We ran GGA-PBEsol on a neutral Sn vacancy in SnGe7 (Imm2) (32-atom cell) and found that its near-Fermi-level density of states (DOS, window half-width ≈ 0.4 eV) is 0.218 states/eV per atom.

When ZrTi5C6 (010) (C2/m) (13.9 Å film) is calculated with LDA, the calculated VBM–CBM gap is 0.00 eV.

We ran r²SCAN on an aluminum-for-silicon substitution (Al_Si) in La2Fe2GeSi (P4mm) (1 in 4) and found that its length of lattice vector a is 4.170 angstrom, its lattice constant c is 7.101 angstrom, its average distance from the dopant site to its 4 nearest neighbors is 2.429 angstrom and its change in average atomic volume is 0.965 %.

When the (001) surface of Al (Fm-3m) (8.0 Å film) is calculated with EAM (force field), the surface energy per unit area is 0.94 J m⁻². Experiment gives Al (Fm-3m) a mean surface energy of 0.98 J/m² (solid-vapor surface).

When Pb substituting for Al in HAlSO5 (C2/c) (1 in 4) is calculated with r²SCAN, the calculated largest energy gap near the Fermi level is 4.361 eV and the calculated HOMO-LUMO gap is 0.549 eV.

When a neutral interstitial nitrogen atom (N_i) in YCu3Al2 (P6/mmm) (36-atom cell, from the pure elements) is calculated with r²SCAN, the ΔE_f is -0.80 eV.

When FePdNi4 (C2/m) is calculated with GGA-PBEsol, the cell volume per atom is 11.3 Å³/atom.

When VW4Si3 (I4/mcm) is calculated with r²SCAN, the length of lattice vector a is 9.608 angstrom, the lattice constant c is 4.820 angstrom, the mass per unit volume is 12.99 g/cm^3, the average distance from each atom to its closest neighbor is 2.506 angstrom and the smallest interatomic separation is 2.410 angstrom.